DFT-r2SCAN predicts that a (100)-oriented surface of Cd4ZnSeTe4 (I-4m2, tetragonal) (9.0 Å film) has a calculated minimum direct energy gap of 1.756 eV.

DFT-HSE06 predicts that a slab model of the (110) surface of CaCuBi (about 9 Å thick, with Mg for the outermost Ca) has a calculated minimum direct energy gap of 0.251 eV.

DFT-PBEsol gives a (010)-oriented surface of Li2TaO3 (C2/m, monoclinic) (13.2 Å film) a calculated minimum direct energy gap of 0.778 eV.

r2SCAN+D3(BJ) gives a (100)-oriented surface of K2CdGeSe4 (I-42m, tetragonal) (7.9 Å film) a calculated minimum direct energy gap of 2.638 eV.